Simulation summary

Q: What does transition-state theory on rev-vdW-DF2//r2SCAN+rVV10 give for the reaction O-H* + SiH3(nBu) → O-SiH2(nBu)* + H2 (SiH3(nBu) = butylsilane) on methylated amorphous SiO2 (a model of SiOCH), with 2.8 Si-CH3 and 1.4 OH per nm² (1.45 nm² cell, gas at 10 Pa) (remark: not checked against measurements; one patch of a glass that a learned potential made; the slab may have a lower form)?
A: The common logarithm of k_des in s⁻¹ for the volatile product at 250 °C is 12.9.

Q: What does transition-state theory on HSE06-D3(BJ)//r2SCAN+rVV10 give for the reaction [C2H2N3]* + Ru(tmm)(CO)3 → [C2H2N3]Ru(tmm)(CO)2* + CO (Ru(tmm)(CO)3 = tricarbonyl(trimethylenemethane)ruthenium) at a full inhibitor layer of 1,2,4-triazole (bound by triazole + NH2* → C2H2N3* + NH3; 3.4 per nm²), less one molecule per cell, on amorphous Si₃N₄ surface with 4.3 NH₂ nm⁻² and 4.3 NH nm⁻² (cell footprint 1.16 nm², gas pressure set to 10 Pa) (remark: not checked against measurements; its edge-sharing tetrahedra may be unusually reactive; one patch of a glass that a learned potential made; the separated products may be too high; the slab has a lower form; with estimated vibrations)?
A: The common logarithm of k_des in s⁻¹ for the volatile product at 250 °C is 12.9.

Q: What does transition-state theory on r2SCAN+rVV10 give for the reaction C2H5O* + H2 → EtOH + H* at a full inhibitor layer of ethanol (bound by EtOH + OH* → C2H5O* + H2O; 5.9 per nm²) on amorphous HfO2 with 6.7 OH per nm² (1.19 nm² cell, gas at 10 Pa) (remark: this method missed its lab check on layers' densities and losses; one patch of a glass that a learned potential made; the reference surface relaxed to a lower form)?
A: The common logarithm of k_des in s⁻¹ for the volatile product at 250 °C is 11.3 and the decadic logarithm of the reaction probability per incident molecule at 250 °C is -14.2.